Computed values

r²SCAN+rVV10 predicts that the tetragonal polymorph of ZrO2 (P42/nmc) with tin replacing 6.25% of the host cations (clamped to the polar phase's (001) plane at -2% biaxial strain, in its own lowest orientation, one quasi-random Zr30Sn2O64 cell) has an average Born effective charge of Sn of 4.44 e, an average Born effective charge of Zr of 5.43 e and an average Born effective charge of O of -2.68 e.